First-principles data

At the PBEsol level, Cs3CdH5 (I4/mcm) (remark: without LO-TO splitting) shows a highest-frequency Γ mode without LO–TO splitting of 1400 cm⁻¹.

At the r2SCAN level, Pb3CdSe4 (C2/m) (-2.25% biaxial strain in the (010) plane, other dimensions held) shows a ΔE vs. the undeformed cell of 11.46 meV atom⁻¹ and a mean biaxial stress (tension positive) of -3.107 GPa.

According to PET-MAD-S 1.6 (machine-learned potential), Ta2HfC2Si (I4mm) (lattice fixed to that of Ta2NbC2Si) (remark: without LO-TO splitting) has a highest-frequency Γ mode without LO–TO splitting of 689 cm⁻¹.

According to HISS+SOC, CaYZn (Cm) has a computed E_gap of 0.0 eV.

According to r2SCAN, TiW2N3 (P63mc) has a formation energy per atom of -0.6 eV per atom.

According to LDA, Ca2PdH4 (I4/mmm) (remark: doubtful: it includes the strain energy of another functional's geometry) has a formation energy per atom of -0.7 eV per atom.

At the PBEsol level, MgPd2Ga (P4/mmm) shows a bulk elastic modulus of 137 GPa.

According to r²SCAN+rVV10, TiNi2 (Cmcm) has a V/N of 12 Å^3/atom.

At the AK13 level, ordered In0.5Al0.5BP2 (Pmm2) (remark: doubtful) shows an average ε∞ of 8.986 and an orientationally averaged refractive index in the long-wavelength limit of 2.998.

As measured, unstrained Cu3SbS4 (famatinite, I-42m) has a density of 4.52 g/cm³ (given as specific gravity). According to r2SCAN, Cu3SbS4 (P-43m) (-1.2% uniaxial strain along [111]) has a length of lattice vector a of 5.365 angstrom, a theoretical density of 4.740 g/cm³, a mean nearest-neighbour distance of 2.302 angstrom, a shortest Cu–X distance (X in the first shell) of 2.281 angstrom, a longest Cu bond length in the first coordination shell of 2.286 angstrom and an average Poisson strain of 0.363 %.

At the rVV10 level, HfSnS2Se2 (Cm) (-3% [001] uniaxial strain) shows a minimum optical phonon frequency ω_min at the Γ point (imaginary modes negative) of 47.91 cm⁻¹.

According to PBEsol, ordered Cs0.5Na0.5SnSb (P-3m1) has a formation energy per atom of -0.3 eV per atom.

At the PBEsol level, LiHfPtTl (F-43m) shows a bulk elastic modulus of 134 GPa.

At the r²SCAN+rVV10 level, FrInS2 (C2/c) shows a directional harmonic mean hole mass ⟨1/mh*⟩⁻¹ of 1.250 m_e.

According to AM05, RbCs2As (Fm-3m) (remark: doubtful: the gap is so narrow that the bands may be inverted) has a CBM effective mass of 0.14 m_e.

According to PBEsol, CaAg2Ge2 (I4/mmm) (-1% uniaxial strain along [110]) (remark: without LO-TO splitting) has a highest-frequency Γ mode without LO–TO splitting of 262 cm⁻¹.